- monoclinic Ga$_6$P$_3$Sb$_2$As (100) surface (space group C2), 12.3 Å film: PBE ionization potential 4.87 eV